Simulation summary

Crystal & Space group & System & Theory & Remark & Result \\
\hline
wurtzite AlN & P63mc & Ge substituting for Al, under -0.5% of biaxial strain in the (0001) plane, 1 in 18 & PBE+D3(BJ) & doubtful & net spin magnetization integrated over the cell 0.926 μB \\
GaAl4P5 & #82 & V_Al^0, simulation box of 30 atoms & MS2 & - & net spin magnetization integrated over the cell 3 μB; highest spin magnetic moment among all atomic sites 0.231 μB \\
Ni & - & Ni_i^0, simulation box of 27 atoms & DFT (PBE) & doubtful: the k-mesh, or the interpolation on it, may be too coarse & net spin magnetization integrated over the cell 17.09 μB \\
NiRuCuAl & #216 & Ga_Ni, 1 of 8 replaced & DFT (PBE) & - & net spin magnetization integrated over the cell 4.345 μB; highest spin magnetic moment among all atomic sites 0.374 μB \\
CaCl2 & R-3m & Se substituting for Cl, 1 in 32 & r2SCAN+D3(BJ) & - & net spin magnetization integrated over the cell 1 μB; highest spin magnetic moment among all atomic sites 0.631 μB \\
AgCrSe2 & #160 & Co_Ag, 1-in-7 doping, with +1% equibiaxial strain parallel to (0001) & AM05 & - & net spin magnetization integrated over the cell 23 μB; highest spin magnetic moment among all atomic sites 3.272 μB \\
Cd5Se4Te & #119 & Bi_Se (site 2 of 2), with 25% bismuth & PBE+D3(BJ) & doubtful & net spin magnetization integrated over the cell 0.341 μB; highest spin magnetic moment among all atomic sites 0.119 μB \\
In2PSb & R3m & neutral In vacancy (next to 1 P and 3 Sb), 32-atom cell & DFT (PBEsol) & doubtful & net spin magnetization integrated over the cell 0.012 μB; highest spin magnetic moment among all atomic sites 0.001 μB \\
BN & - & Ge_B in a sheet, 1 of 16 replaced & r2SCAN+rVV10 & - & net spin magnetization integrated over the cell 1 μB; highest spin magnetic moment among all atomic sites 0.314 μB \\
ZnGeN2 & #160 & Si_N (next to 1 Ge and 3 Zn), 1 in every 14, with -0.8% equibiaxial strain parallel to (0001) in the ordered crystal's frame & DFT (PBE) & - & net spin magnetization integrated over the cell 1.081 μB; highest spin magnetic moment among all atomic sites 0.195 μB \\
α-quartz BeF2 & P3121 & Al substituting for Be, 1 in 9 & DFT-LDA & - & net spin magnetization integrated over the cell 1 μB; highest spin magnetic moment among all atomic sites 0.195 μB \\
HfSnS3Se & P3m1 & As substituting for S (site 2 of 3), 1 in 12 & r2SCAN+D3(BJ) & doubtful: the moment doesn't fit the electron count, so bands are partly filled on this k-mesh & net spin magnetization integrated over the cell 0.555 μB; highest spin magnetic moment among all atomic sites 0.125 μB \\